DFT results

monoclinic silicon diselenide in P2₁/c, #14 was studied in r2SCAN with spin-orbit coupling, where its Rashba contribution to the spin texture at the conduction band edge (r2SCAN) equals 0.00 % and its r2SCAN VBM valley splitting equals 0.000 meV.

rhombohedral HgMg₄Se₅ in R3m, #160 was studied in r2SCAN with spin-orbit coupling, where its Rashba contribution to the spin texture at the conduction band edge (r2SCAN) equals 100 %, its uniaxial spin fraction at the CB edge (r2SCAN) equals 50 %, its overall single-axis fraction of the CBM spin texture (r2SCAN) equals 50 % and its r2SCAN VBM valley splitting equals 0.000 meV.

Within r2SCAN with spin-orbit coupling, rhombohedral ZnCd₄Te₅ in R3m, #160 is found to have a Rashba contribution to the spin texture at the conduction band edge (r2SCAN) of 100 %, a uniaxial spin fraction at the CB edge (r2SCAN) of 50 %, an overall single-axis fraction of the CBM spin texture (r2SCAN) of 50 % and a r2SCAN VBM valley splitting of 0.000 meV.

Within r2SCAN with spin-orbit coupling, hexagonal Bi₂Si₃O₉ in P6₃/m, #176 is found to have a Rashba contribution to the spin texture at the conduction band edge (r2SCAN) of 0.00 % and a r2SCAN VBM valley splitting of 0.000 meV.